DFT results

Within DFT-PBE, Zr3Si3N8 [C2, monoclinic] is found to have a computed energy band gap of 1.47 eV.
Within r2SCAN+D3(BJ), In4AlSb2As3 [R3m, rhombohedral] is found to have a computed energy band gap of 0.00 eV.
MnCo [Pm-3m, cubic] (-1.5% biaxial strain parallel to (111)) was studied in DFT (LDA), where its computed energy band gap equals 0.00 eV.
Ba2Ag2CS [P-6m2, hexagonal] was studied in revPBE+D3(BJ), where its computed energy band gap equals 0.00 eV.
Within DFT (LDA), In2SbAl2As5 [R3m, rhombohedral] is found to have a computed energy band gap of 0.00 eV.
Within DFT-PBEsol, MgAgAs-type TiPtGe is found to have a computed energy band gap of 0.89 eV.
Ga3Sb2PAs4 [R3m, rhombohedral] was studied in DFT-r2SCAN, where its computed energy band gap equals 0.00 eV.
Within PBE0, Ag2S [Cmcm, orthorhombic] (+1.2% biaxial strain parallel to (100)) is found to have a computed energy band gap of 2.50 eV. As measured, unstrained Ag2S (P21/c) has a band gap of 1.1 eV (approximate).
In2GaP3 [Cm, monoclinic] (-1% biaxial strain parallel to (001)) was studied in DFT (LDA), where its computed energy band gap equals 0.77 eV.
Within DFT-PBEsol, Mn3NiCu2Al6 [P2/m, monoclinic] (pressurized to 1.5 GPa) is found to have a computed energy band gap of 0.00 eV.
anatase TiO2 [I41/amd] (+2% uniaxial strain along [110]) was studied in HSEsol, where its computed energy band gap equals 3.46 eV. Experimentally, unstrained TiO2 (anatase, I41/amd) has a band gap of 3.2 eV (bulk value).
Within rev-vdW-DF2, W2S3Se [P3m1, trigonal] is found to have a computed energy band gap of 0.91 eV.